compound, space group, theory, DMC atomization energy per atom [eV per atom]
palmierite-type Ba₃Nb₂O₈, R3̄m, diffusion Monte Carlo on cohesion (with LDA's fixed nodes), 6.29
orthorhombic Ba2 Mg1 Te3, Pnma, diffusion Monte Carlo on cohesion (with LDA's fixed nodes), 3.91
tetragonal Be1 Ca1 Sb4 Si2, I4̄, diffusion Monte Carlo on cohesion (with LDA's fixed nodes), 3.10
rhombohedral Li4 P2 Sr1, R3̄m, diffusion Monte Carlo on cohesion (with LDA's fixed nodes), 3.08
KMgP, P4/nmm, diffusion Monte Carlo on cohesion (with LDA's fixed nodes), 2.74
simmonsite (Na₂LiAlF₆), -, diffusion Monte Carlo on cohesion (with LDA's fixed nodes), 4.755
tetragonal Ba2 Ca2 O1 Sb2, I4/mmm, diffusion Monte Carlo on cohesion (with LDA's fixed nodes), 4.00
chalcopyrite magnesium silicon arsenide, I4̄2d, diffusion Monte Carlo on cohesion (with LDA's fixed nodes), 3.399